{"compound": "tetragonal Nb3S2", "space_group": "I4/mmm, tetragonal", "method": "LDA", "average volume per atom [Å^3/atom]": 16}
{"compound": "SnPtO4", "space_group": "Cmmm", "system": "-1.5% biaxial strain in the (100) plane", "method": "HSEsol", "average volume per atom [Å^3/atom]": 11}
{"compound": "Sn4AlC2Se", "space_group": "P-6m2", "method": "r2SCAN", "average volume per atom [Å^3/atom]": 19}
{"compound": "AlTe", "space_group": "Fm-3m", "method": "r2SCAN", "average volume per atom [Å^3/atom]": 25}